{"compound": "HF/hydroxylated In2O3(111) (bixbyite, 0.6 HF per nm² adsorbed on a surface with 3.4 bridging OH per nm²)", "system": "1.78 nm² cell", "method": "r2SCAN+rVV10", "remark": "from a provisional projection", "mean F-In ICOHP (added F bonded to 1 In) [eV]": -4.39, "mean F-In bond order ICOBI (added F bonded to 1 In)": 0.43}